With r²SCAN+SOC, we obtain for NZP-type CsHf2(PO4)3 a valence-band spin splitting Δ_v of 0.00 meV, a spin-splitting coefficient α_VB of 0.00 eV Å, a spin-orbit-induced spin splitting in the conduction band of 0.00 meV and a spin-splitting coefficient α for conduction electrons of 0.00 eV Å.

Calculations on tetragonal MgNbRu2 [P4/mmm, No. 123] with r2SCAN (remark: metallic, and in good metals electrons carry most of the heat) yield a K/G of 2.02, a speed of longitudinal sound waves of 5.81 km s⁻¹, a transverse wave speed c_T of 3.18 km s⁻¹, an average sound speed v_avg of 3.54 km s⁻¹, a T_D of 424 K and a κ_ph,min of 1.1 W/mK.

With r2SCAN, we obtain for tetragonal MgMnAs [P4/nmm, No. 129] a largest sphere-integrated spin magnetisation of 3.52 μ_B.

Calculations on orthorhombic BaLaNi10 [Pmmm, No. 47] with r2SCAN yield a Ba atomic magnetic moment μ(Ba) of -0.06 μ_B and a La atomic magnetic moment μ(La) of -0.09 μ_B.

With r²SCAN+U, we obtain for monoclinic YMnTeO6 [C2/c, No. 15] an average volume of yttrium atoms by Bader partitioning of 12.9 Å^3, an average volume of manganese atoms by Bader partitioning of 7.9 Å^3, an average volume of tellurium atoms by Bader partitioning of 8.4 Å^3 and an average volume of oxygen atoms by Bader partitioning of 13.8 Å^3.

Calculations on monoclinic ZrTi2Pd4As4 [Pm, No. 6] with r2SCAN yield a formation energy per atom of -0.8 eV atom⁻¹.

Calculations on La2RhPt3Al4 [P-4m2] with r2SCAN yield an imaginary part of the dielectric constant due to interband transitions at 0.5 eV of 70, an imaginary part of the dielectric constant due to interband transitions at 0.75 eV of 56, an imaginary part of the dielectric constant due to interband transitions at 1 eV of 39, an imaginary part of the dielectric constant due to interband transitions at 1.25 eV of 29, an imaginary part of the dielectric constant due to interband transitions at 1.5 eV of 20 and an imaginary part of the dielectric constant due to interband transitions at 2 eV of 13.

Calculations on triclinic C32H18F20O6U [P-1, No. 2] with r²SCAN+rVV10 yield a magnetic moment per atom of 0.0 μB/atom.

With r2SCAN, we obtain for tetragonal CuSiP2 [I-42d, No. 122] a cell volume per atom of 18 Å^3/atom.

Calculations on tetragonal K3SeF7 [P4/mbm, No. 127] with HSE06 yield a calculated direct band gap of 5.81 eV and a calculated band gap including spin-orbit coupling of 5.53 eV.

Calculations on Zn3CoFe8O16 [P-4m2] with r²SCAN+U yield a cell volume per atom of 11 Å^3/atom.

With HSE06, we obtain for tetragonal GdZnAsO [P4/nmm, No. 129] a calculated direct band gap of 1.78 eV.